GeSeS in P21/c, point defect S_Ge, under the most favorable growth conditions for the defect; r2SCAN+rVV10 with HSE06 band edges (remark: further charges may be stable); formation energy at the VBM for charge state +2: 0.54 eV; formation energy at the VBM for charge state +1: 1.29 eV; formation energy at the VBM for charge state 0: 2.05 eV
Ca3MgO4 in Cmmm, Mg vacancy, in the growth that favours it most; r2SCAN with HSE06 band edges; formation energy at the VBM for charge state +2: 3.39 eV; formation energy at the VBM for charge state +1: 3.43 eV; formation energy at the VBM for charge state -1: 3.96 eV; formation energy at the VBM for charge state -2: 5.29 eV
La4Si2O7S3 in I41/amd, point defect F_O, 32i site at (0.12, 0.11, 0.04), under the growth conditions most favorable for the defect; r2SCAN with HSE06 band edges; formation energy at the VBM for charge state +1: -1.02 eV; formation energy at the VBM for charge state -1: 5.01 eV
Cu2BeSiTe4 in I-42m, point defect Ni_Cu, under the most favorable growth conditions for the defect; r2SCAN+rVV10 with HSE06 band edges; formation energy at the VBM for charge state +1: 1.25 eV; formation energy at the VBM for charge state 0: 1.35 eV; formation energy at the VBM for charge state -1: 2.11 eV
LiMg2InSe4 in Pmn21, point defect H_i, under the most favorable growth conditions for the defect; r2SCAN+rVV10 with HSE06 band edges; formation energy at the VBM for charge state +1: -0.04 eV; formation energy at the VBM for charge state -1: 3.96 eV
beta-GaAlO3, point defect Si_Al, under the most favorable growth conditions for the defect; r2SCAN with HSE06 band edges (remark: further charges may be stable); formation energy at the VBM for charge state +1: -2.19 eV
Mg2ZnO3 in Cmc21, point defect Al_Mg, under the most favorable growth conditions for the defect; r2SCAN with HSE06 band edges; formation energy at the VBM for charge state +1: -3.12 eV; formation energy at the VBM for charge state 0: 1.06 eV
Zn2Sn2As3P in C2, point defect Al_Sn, under the most favorable growth conditions for the defect; r2SCAN+rVV10 with HSE06 band edges; formation energy at the VBM for charge state 0: 0.69 eV; formation energy at the VBM for charge state -1: 0.71 eV